First-principles data

crystal, case, functional, remark, base-10 logarithm of the forward reaction rate constant in s⁻¹ at 200 °C, base-10 logarithm of the forward reaction rate constant in s⁻¹ at 300 °C, base-10 logarithm of the forward reaction rate constant in s⁻¹ at 400 °C
the reaction Ta((CH3)3CN)(N(CH3)2)* → Ta(N(CH3)2)* + (CH3)3CN* on Al-terminated Al3Ta(110) precovered with 17.2 Al per nm², 1.4 nm² cell, harmonic transition-state theory on optB88-vdW//rev-vdW-DF2, "the same calculation in rev-vdW-DF2 missed its lab check on clean surfaces' barriers; the surface itself rearranges; the barrier may be too high, as the path starts above the reactants' lowest state; the saddle has no imaginary mode on a rigid slab; a lower path, on which other bonds change too, may exist", 4.6, 6.0, 7.0